With rSCAN, we obtain for AgAlS2 (P-4m2) (remark: doubtful: it includes the strain energy of another functional's geometry) a formation energy of -0.90 eV per atom.
Calculations on Mg2Ge4S3Se3 (Cm, monoclinic) with rev-vdW-DF2 (remark: doubtful: it includes the strain energy of another functional's geometry) yield a formation energy of -0.66 eV per atom.
Calculations on KRbFrH3 (C2/m, monoclinic) with PET-MAD-S 1.6 (machine-learned potential) yield a formation energy of -0.19 eV per atom.
Calculations on InSr2Ba (I4/mmm, tetragonal) with r2SCAN meta-GGA yield a formation energy of -0.29 eV per atom.
With SCAN+rVV10, we obtain for Hg2CdSeTe2 (P3m1, trigonal) a formation energy of -0.24 eV per atom.
With DFT (PBEsol), we obtain for TiTaN (P31m, trigonal) a formation energy of -1.28 eV per atom.
Calculations on Mn2Sr2OS2F2 (I4/mmm, tetragonal) with HSE06 hybrid DFT yield a formation energy of -2.56 eV per atom.
With DFT-LDA, we obtain for IrGa2 (Immm) a formation energy of -0.34 eV per atom.
With DFT (PBEsol), we obtain for MoO3 (P-421m, tetragonal) a formation energy of -1.98 eV per atom. When MoO3 (orthorhombic MoO3 type, Pnma) is measured, the formation enthalpy is -180.3 kcal/mol (298 K).
With DFT (PBEsol), we obtain for AgCuSrGeSSe3 (P1, triclinic) a formation energy of -0.69 eV per atom.
With DFT-LDA, we obtain for AuLaOS (Cmme, orthorhombic) a formation energy of -2.21 eV per atom.
With PET-OMat-S (machine-learned potential), we obtain for ordered Zr2Sn0.75Ge0.25 (P422, tetragonal) a formation energy of -0.51 eV per atom.
With r2SCAN meta-GGA, we obtain for AlGaInSb3 (C2221, orthorhombic) a formation energy of -0.24 eV per atom.
With DFT (PBEsol), we obtain for ScSeF (Cmcm, orthorhombic) a formation energy of -2.66 eV per atom.
Calculations on CdBaCO3F2 (P63/m, hexagonal) with r2SCAN+D4 yield a formation energy of -2.53 eV per atom.
Calculations on RhLiSe2 (R-3m, rhombohedral) with DFT-LDA yield a formation energy of -0.69 eV per atom.
With r2SCAN meta-GGA, we obtain for Ge4S2SeTe (P4mm, tetragonal) a formation energy of -0.09 eV per atom.
Calculations on AgPd5Se (P4/mmm, tetragonal) with DFT (PBEsol) yield a formation energy of -0.13 eV per atom.
Calculations on ordered Hg0.25Zn0.75O (P-4m2, tetragonal) with MACE-MPA-0 (machine-learned potential) yield a formation energy of -1.24 eV per atom.
Calculations on beta-Y2Si2O7 (C2/m) with SevenNet-0 (machine-learned potential) yield a formation energy of -3.26 eV per atom.
With SevenNet-l3i5 (machine-learned potential), we obtain for Sr4Sb2O (I4mm, tetragonal) a formation energy of -1.59 eV per atom.
Calculations on Al4In2N3As3 (P3m1, trigonal) with DFT-LDA (remark: doubtful: it includes the strain energy of another functional's geometry) yield a formation energy of -0.39 eV per atom.
With PET-OMat-S+D3(BJ) (machine-learned potential), we obtain for Zr2Ag4Se3S3 (Cm, monoclinic) a formation energy of -0.75 eV per atom.
Calculations on MoWNbS6 (Cm, monoclinic) with DFT-LDA (remark: doubtful: it includes the strain energy of another functional's geometry) yield a formation energy of -1.10 eV per atom.